First-principles data

Calculations on Ru_Al at the Σ5 (310)[001] STGB of CsCl-type IrAl (most stable site, one solute atom per 0.85 nm²) with r2SCAN yield a shortest Ru-Ir distance from the solute of 2.71 Å, a shortest Ru-Al distance from the solute of 2.72 Å, a Bader charge of the Ru solute of -0.13 e, a Hirshfeld magnetic moment of the Ru solute of 1.49 μB and a Voronoi volume of the Ru solute of 16.1 Å³.